A sheet of BN was studied in PET-MAD-S 1.6 (machine-learned potential), where its average in-plane Young's modulus of the sheet equals 246.7 N/m.